{"formula": "wurtzite ZnO", "case": "V_O-F_O pair, at the global minimum of its migration energy profile", "xc": "GGA-PBEsol", "remark": "a rival form or path lies close; not checked against measurements", "relaxation volume (charge +1, Fermi level at the valence band top) [Å³]": -4.3, "relaxation volume (charge +1, Fermi level at the conduction band bottom) [Å³]": -2.7}
{"formula": "Si32C16O48H32 supercell representing OSG (SiCOH) with one CH2 bridge per three oxygen bridges", "case": "one Cl2 molecule, at the bottleneck window of one cell, a ring made up of 8 Si, 1 C and 7 O, centered 1.9 Å from the nearest atom of the guest-free glass, shortest contact r(Cl···H) = 2.37 Å", "xc": "PBE0-D3(BJ) on r2SCAN+rVV10 geometries", "remark": "not checked against measurements; the glass is a bond-switching model; for the intact gas, which may also react with the glass; one of the path's saddles is unconfirmed, so the barrier may be too low", "barrier to permeation (highest point of the easiest path through the glass, relative to the free gas) [eV]": 3.94, "barrier to diffusion (highest point of the easiest path through the glass, relative to the lowest site) [eV]": 4.40}
{"formula": "Mo adatom on Cu(110)", "xc": "transition-state theory on PBEsol with r2SCAN+rVV10's prefactor", "remark": "the same calculation in r2SCAN+rVV10 missed its lab check on barriers; the adatom is metastable, as it's lower once it enters or rearranges the surface; functionals disagree on its spin; the prefactor is assumed, and may be tenfold off; only a scale, as the barrier is under 3 kT", "rate per path of exchange with a surface atom (400 °C) [s⁻¹]": 9.6e+10}
{"formula": "wurtzite GaN", "sg": "P6_3mc", "case": "V_N-Sc_Ga pair, net magnetization 1 μB (q = +2), 0 μB (q = +1)", "xc": "HISS", "remark": "such values missed their lab check", "emission width at 0 K (electron capture at charge +2) [eV]": 0.42}
{"formula": "gaseous ZnMePh", "case": "name: methyl(phenyl)zinc", "xc": "binary-encounter-Bethe (BEB) theory on Hartree-Fock orbitals with an ωB97M-V threshold", "remark": "not checked against measurements", "peak total electron-impact ionization cross section [Å²]": 18.4, "electron energy at the peak of the ionization cross section [eV]": 74}
{"formula": "Si(OH)3-CH3 + H2O reaction (aqueous, NH3-assisted, Si-C cleavage, low-k OSG cluster model)", "case": "associative attack at 1 molar etchant, with 3 more water molecules included explicitly", "xc": "r2SCAN-D4/SMD//B3LYP-D4", "remark": "this method missed its lab check", "Gibbs energy of the reactant complex relative to the separated reactants (25 °C) [kJ/mol]": 6.1, "Gibbs energy of the first transition state relative to the separated reactants (Si-O forms and H transfer, 25 °C) [kJ/mol]": 57.0, "Gibbs energy of the intermediate relative to the separated reactants (adduct, 25 °C) [kJ/mol]": 59.6, "Gibbs energy of the second transition state relative to the separated reactants (Si-C breaks and H transfer, 25 °C) [kJ/mol]": 152.6, "Gibbs energy of the product complex relative to the separated reactants (25 °C) [kJ/mol]": -83.6}
{"formula": "(2×1) phase of H-covered Si(001)", "case": "loss peak (mostly the Si-H stretch of SiH2 bonded to two Si; the lower in wavenumber of 2 such) in the infrared difference spectrum (after less before, reacting groups only, field normal to the surface, 20 cm-1 line width) of the step H* + H* → H2(g) (with both atoms from the first of two neighbouring top atoms that aren't dimerised (SiH-H and GeH-H); each site atom also has an outer H), cell covering 2.4 square nanometres", "xc": "r2SCAN+rVV10", "remark": "not checked against measurements; this method's intensities are noisy on Si and Ge, and weak ones by twofold or more; the product may have lower forms", "infrared intensity lost (per cell, as that of one line of the same height) [km/mol]": 4.8}
{"formula": "the gas-phase dissociation SiH2(nBu)⁻ → SiH(nBu)⁻ + H", "xc": "ωB97M-V//ωB97X-D3(BJ)", "remark": "not checked against measurements", "dissociation energy at 0 K [eV]": 3.39}
{"formula": "CoSi2", "sg": "Fm-3m", "case": "substitutional Co on the Si sublattice paired with a single Si vacancy", "xc": "GGA-PBEsol", "remark": "not checked against measurements; its lowest form is 2 × Si vacancy plus Co interstitial", "binding energy (positive if they attract) (2 × Si vacancy and Co interstitial) [eV]": 0.86}
{"formula": "hydroxylated m-ZrO2(-111) surface (4.5 bridging OH/nm²)", "case": "reaction O-[C4H12NSi]* + HfCl4 → O-HfCl3* + [C4H12NSi]Cl* at a full inhibitor layer of bis(dimethylamino)dimethylsilane (bound by SiMe2(NMe2)2 + H* → SiC4H12N* + C2H7N; 2.3 per nm²), less one molecule per cell,, supercell area 1.33 nm², p_gas = 10 Pa", "xc": "transition-state theory on ωB97M-V//r2SCAN+rVV10", "remark": "not checked against measurements; the product can fall back, so it assumes a further step that takes 1 s; with estimated vibrations", "log10 of the net rate per site in s⁻¹, ignoring competing reactions (150 °C)": -18.0, "log10 of the net rate per site in s⁻¹, ignoring competing reactions (250 °C)": -14.5, "log10 of the net rate per site in s⁻¹, ignoring competing reactions (350 °C)": -12.2}
{"formula": "silicon at the coincidence-lattice interface between Mo(110) and the N-terminated (000-1) face of wurtzite-structure AlN", "case": "most compressed Mo site, solute density 1/0.84 nm⁻², coincidence cell 6:5, twist 19.5°, ε(AlN) = 1.4%, -0.6%", "xc": "r²SCAN", "remark": "not checked against measurements; an idealized interface, with no sites tried inside the AlN", "segregation energy from a substitutional site in bulk Mo (negative if bound) [eV]": -0.07}
{"formula": "amorphous Ta2O5 with 4.7 OH per nm²", "case": "dicarbonyl(cyclopentadienyl)(ethyl)ruthenium adsorbed, 1.27 nm² cell", "xc": "rev-vdW-DF2//r2SCAN+rVV10", "remark": "not checked against measurements; one patch of a glass that a learned potential made; the slab has a lower form", "molecular adsorption energy (negative if bound) [eV]": -0.99}